With r2SCAN, we obtain for Rb₂ReH₉ [P-62m] an electron effective mass for density of states calculations of 1.6 m₀, an effective conduction band density of states (300 K) of 4.9e+19 cm^-3, a CB1–CB2 separation of 0.03 eV, a hole effective mass of 11 m₀, a density of states effective mass of holes of 13 m₀ and an effective density of states at the valence band edge at room temperature of 1.2e+21 cm^-3.

With r2SCAN+U, we obtain for Cu3NiO(PO4)2 [P21/c] a first-neighbor distance r(P–O) of 1.52 Å, a first-neighbor distance r(Cu–O) of 1.89 Å and a first-neighbor distance r(Ni–O) of 2.02 Å.

Calculations on Cr₃AlC [Pm-3m] with r2SCAN yield an ε_2^inter(3 eV) of 15 and an ε_2^inter(5 eV) of 9.2.

With r2SCAN+U, we obtain for LaFe₂SnO₆ [P1] a C11 of 274 GPa, a C12 of 136 GPa, a C13 of 95.6 GPa, a C22 of 248 GPa, a C23 of 89.8 GPa and a C33 of 181 GPa.

Calculations on TlCdAsBr6 [P312] with r2SCAN+rVV10 shifted to the HSE06 gap yield an energy at which direct absorption first reaches 1 per micrometre of 3.36 eV, a calculated absorption onset energy minus bandgap of 0.32 eV, an energy at which direct absorption first reaches 10 per micrometre of 3.48 eV, a direct-transition absorption coefficient α(589 nm) of 0.00 per μm and a η_max of an ideal 0.5 μm thick solar cell (direct transitions only) of 1.7 %.

With HSE06, we obtain for ZnFeP₂O₇ [P-1] a calculated smallest direct gap of 4.11 eV.

Calculations on SrY₂Si₃O₁₀ [P2₁/m] with r2SCAN shifted to the HSE06 gap yield a long-wavelength refractive index of 1.70, an electronic contribution to the dielectric constant of 2.88, an optical constant n at 589 nm of 1.71, a long-wavelength Δn of 0.024, an optical anisotropy Δn (589 nm) of 0.025 and an Abbe number of 65.

With r2SCAN+rVV10, we obtain for C₄H₁₂FNO₄Os [Aem2] a volume per atom of 9.1 Å3/atom.